Computed values

We ran DFT-LDA on Ca3Ti2O7 in Cmc21 (remark: the same calculation in r2SCAN+rVV10 missed its lab check; the cell is polar, so this may be a frozen ferroelectric's response) and found that its total (electronic + ionic) dielectric constant (at 0 K) is 58.5.

We ran DFT (PBEsol) on GeO2 in I4_1/amd (remark: the same calculation in r2SCAN+rVV10 missed its lab check) and found that its total (electronic + ionic) dielectric constant (at 0 K) is 11.9.